{"formula": "SnGeSiO6", "sg": "P312", "case": "-4.5% biaxial strain in the (0001) plane, other dimensions held", "xc": "N12", "calculated band gap [eV]": 3.7}
{"formula": "Mg2CdSc6In3", "sg": "C2/m", "case": "+2.4% biaxial strain in the (100) plane, other dimensions held", "xc": "DFT (PBEsol)", "lowest optical phonon at the zone centre (negative if imaginary) [cm⁻¹]": 53.94}